DFT results

## HfNb3Ag4Ge8 [I4mm]
PET-OMat-S (machine-learned potential) results
B$_0$: 113 GPa